Calculated properties

## CH3-functionalized α-cristobalite SiO2(101) with 4.9 Si–CH3 sites/nm², surface C atom (bonded to 3 H, and to C of the adsorbate; 1.6 Å above the adsorbate-free surface's top heavy atom) beside reacted CO2 (turned into C2H3O2 (with CH3 from the slab, on Si)), adsorbed at a surface density of 0.61 × 10¹⁴ per cm²
PBEsol ΔSCF on r2SCAN+rVV10 geometries results
remark: its lab check passed, but had no case like this; other products may be lower
BE(C 1s) relative to E_vac of the surface prior to adsorption (single-line experimental calibration): 290.53 eV

## loss of one H atom from adsorbed CH3OH to the Co(0001) surface, leaving CH2OH* and H*
RPBE//rev-vdW-DF2 results
reaction barrier measured from the adsorbed reactant: 1.14 eV
saddle-point energy with respect to the gaseous reactant: 1.14 eV

## β-Si3N4(0001) with 6.0 Cl and 6.0 NH per nm², reaction Cl* + SiMe3(NMe2) → NMe2* + SiMe3Cl (SiMe3(NMe2) = (dimethylamino)trimethylsilane), 1.50 nm² cell
optB88-vdW//r2SCAN+rVV10 results
remark: not checked against measurements
reaction energy with the products still adsorbed, referenced to the separated reactants: -0.65 eV
reaction energy from the separated reactants to the separated products: -0.22 eV
by-product desorption energy: 0.43 eV

## bare ruthenium (0001) substrate, band of the symmetric C-H stretch of CH3 bonded to three Ru (one mode per cell) at the reacting site before the step Me* + H* → CH4 (earlier: CH4 dissociates at a bond to H), supercell cross-section 1.0 nm²
rev-vdW-DF2 results
average length of the stretching bonds: 1.130 Å

## adsorbate-free Mo(110) surface, ordered monolayer of the carboxylic acid C13H23F3O2 (R-COOH → RCOO* + ½ H2, R = 12,12,12-trifluorododecyl), molecules packed at 3.58 per nm², 1 to a cell
rev-vdW-DF2 results
remark: this kind of calculation missed its lab check; a carboxylate has bent over, and binds through its carbon too
adlayer thickness from the outermost atom of the uncoated surface to that of the adsorbates, disregarding hydrogen: 12.9 Å

## gas-phase dissociation Zr(NHMe)(OMe)3⁻ → Zr(NHMe)(OMe)2 + OCH3⁻
ωB97M-V//ωB97X-D3(BJ) results
remark: not checked against measurements; the ion is at best metastable
E_diss at 0 K: 2.88 eV

## MeOH adsorbed on Ge(100)-(2×1), with one H on each dimer atom, undissociated, 0.78 molecules/nm²
r2SCAN+rVV10 results
Bader net charge on the adsorbed molecule or its fragments: -0.02 e
vacuum energy level shift on adsorption: -0.28 eV

## GaN (gallium nitride), point defect Ru_{Ga}, most stable configuration of each charge state
r2SCAN meta-GGA results
remark: not checked against measurements
donor level (0/+) above Ev: 2.01 eV
rate of change with pressure of ET − EV for the (+1/0) level: 3 meV/GPa
linear pressure coefficient of E_CBM − ε(+1/0): 33 meV/GPa

## an N dangling bond (backed by two Si and one Ga) near the interface of Si3N4 on the polar faces of Al0.25Ga0.75N, 1.4 Å into the amorphous Si3N4 from interface 1, the metal face, (0001), of Al0.25Ga0.75N against Si3N4, total charge 0, reaction: N• + H2 → N-H + H
RPBE results
remark: one path at one site in one model; not checked against measurements
forward activation energy: 0.52 eV
reverse activation energy: 0.20 eV
reaction energy, ΔE: 0.32 eV

## gas-phase dissociative ionization e⁻ + Ti(NEt2) → Ti + NEt2⁺ (rearranged) + 2 e⁻
CCSD(T)//ωB97X-D3(BJ) results
remark: not checked against measurements; a ground state's spin is unsure
0 K thermochemical threshold energy: 7.97 eV

## rearranged form of bare β-Ga2O3(010), after replacing 0.7 O per nm² by S, 1.37 nm^2 surface supercell
r2SCAN+rVV10 results
mean atoms-in-molecules (AIM) charge by Bader partitioning for added S with Ga coordination number 2: -0.86 e
d_S-Ga (avg.), added S bound to 2 Ga: 2.231 Å

## Ga diffusion along the Σ9 (221)[1-10] symmetric tilt grain boundary in fcc Al
RPBE results
remark: the same calculation in r2SCAN missed its lab check
ΔE_seg (reference: most stable solute site in bulk Al, negative = segregation favored): -0.16 eV

## monoclinic HfO2 in P21/c, Sn on Hf's site next to a vacancy of O, on the O site with 3 Hf neighbours at a mean 2.08 Å, net spin 1 μB at charge +1 and 0 μB at charge 0
DD-r2SCAN results
remark: one charge is never the lowest (negative U)
configuration-coordinate difference ΔQ between the q = +1 and q = 0 equilibrium geometries: 4.64 amu^½ Å
maximum atomic displacement between charge states +1 and 0: 0.37 Å

## SiO2/Si(001) (model 3), Si atom (bonded to 3 O at 1.63 to 1.65 Å and 1 Si at 2.39 Å; 1.8 Å from the defect's centre; 0.1 Å into the amorphous SiO2 from the interface) at a Si vacancy (charge 0; 0.6 Å into the Si from the interface) in a stack
HSE06 ΔSCF results
remark: atoms' shifts narrowly missed their lab check; one small model of the interface; includes a wider rearrangement of the stack; atoms move off their sites; the frozen core made Si's shifts 12% too large in test molecules
ΔBE (Si 2p, same atom, with defect minus without): 3.12 eV

## amorphous InGaZnO4 of low density (5.24 g/cm³), O atom (bonded to 1 In and 2 Ga; 3.75 Å from the defect) at an O vacancy (charge +2; the missing O was bonded to 1 In and 2 Ga; nearest metals Ga at 1.9 Å, Ga at 2.0 Å, In at 2.6 Å, In at 3.0 Å and Zn at 3.5 Å)
HSE06 on r2SCAN geometries results
remark: such values missed their lab check; a learned potential made the glass
¹⁷O quadrupolar coupling constant C_Q: 5.68 MHz

## gas-phase dissociative electron attachment e⁻ + Ti(iPr)(OMe)3 → Ti(OMe)3 + iPr⁻
B2GP-PLYP-D3(BJ)//ωB97X-D3(BJ) results
remark: not checked against measurements
0 K thermochemical threshold energy: 2.56 eV

## monoclinic ZrO2 (P21/c) with compensating vacancies on 3.12% of the O sites and 6.25 cat.% Sr successively filling adjacent cation planes perpendicular to the b axis of the polar phase, fully relaxed Zr30Sr2O62 supercell
HSE06 hybrid DFT results
remark: not checked against measurements
average high-frequency dielectric constant ε∞: 4.40

## W (tungsten) in Im-3m, freestanding nanowire (growth direction [110], diameter 0.43 nm), temperature 300 K, axial current flow, 4 atoms in the 1D unit cell
PBEsol + non-self-consistent spin-orbit coupling on rescaled r2SCAN geometries results
remark: not checked against measurements
ballistic electrical conductance for a chemical potential shift of -0.2 eV: 3.00 G₀
ballistic electrical conductance for a chemical potential shift of -0.1 eV: 3.00 G₀
ballistic electrical conductance for a chemical potential shift of +0.1 eV: 3.16 G₀
ballistic electrical conductance for a chemical potential shift of +0.2 eV: 3.37 G₀

## ZnO (zinc oxide), point defect Br_{O}, at the chemical-potential limit giving the lowest formation energy, Δμ(Br) = -1.57 eV, Δμ(O) = -3.28 eV (elemental references)
r2SCAN with HSE06 band edges + a hydrogenic model with r2SCAN's band mass results
remark: not converged with the cell's size; not checked against measurements
defect formation energy of the 0 charge state for EF at the valence band edge: 1.25 eV

## Mo adatom on Zr(0001)
r2SCAN+rVV10 results
remark: this method missed its lab check on metal adatoms; functionals disagree on its spin; the slab's magnetism may be an artefact
adsorption energy relative to the free atom (negative = bound): -3.790 eV

## amorphous gallium zinc oxide with an atomic Ga:Zn ratio of 2:1, Zn atom (neighbours O at 1.96, 1.99, 1.99 and 2.06 Å; nearest metal Ga at 2.82 Å; 4.5 Å from the defect) at an O vacancy (charge +1; the missing O was bonded to 1 Ga and 2 Zn; nearest metals Zn at 1.5 Å, Ga at 2.0 Å, Zn at 2.8 Å, Ga at 3.0 Å and Zn at 3.1 Å)
HSE06 on r2SCAN geometries results
remark: not checked against measurements; a learned potential made the glass; the isotropic part lacks core polarization; this form is never the stable one in HSE06
isotropic ⁶⁷Zn hyperfine coupling constant: 10.4 MHz
smallest-magnitude principal component of the zinc-67 hyperfine interaction: 9.8 MHz
principal ⁶⁷Zn HFCC (middle in magnitude): 9.9 MHz
zinc-67 principal hyperfine parameter A of largest magnitude: 11.4 MHz

## SiCl2I2 adsorbed on the Si-terminated CoSi2(111) surface
rev-vdW-DF2 results
chlorine–silicon bond length in the adsorbate: 2.05 Å
silicon–iodine bond length in the adsorbate: 2.45 Å

## Pb2Mg2Ba in P4/nmm, at the r2SCAN equilibrium geometry
HSE06 + Boltzmann transport with a constant mean free path results
remark: the same calculation in r2SCAN missed its lab check; the mean Hall coefficient's sign depends on the scattering that is assumed; so anisotropic that a polycrystal's value can lie far from the mean; numerically unsure, as it hardly conducts in one direction
ordinary Hall coefficient for B ∥ a and ωcτ ≪ 1 at 295 K (RH < 0 for electrons): 7.42 ×10⁻¹⁰ m³/C
low-field ordinary RH (295 K, H ∥ c): 4.16 ×10⁻¹⁰ m³/C
295 K ordinary Hall coeff. (low field, avg. over directions, − for electrons, + for holes): 6.33 ×10⁻¹⁰ m³/C

## gaseous TaF(NH2), name: amidofluorotantalum
B2GP-PLYP-D3(BJ)//ωB97X-D3(BJ) results
remark: not checked against measurements; a ground state's spin is unsure; spin-contaminated
VIE: 7.32 eV
ionization energy (adiabatic): 7.18 eV
electron affinity (vertical): 0.58 eV
electron affinity (adiabatic): 0.73 eV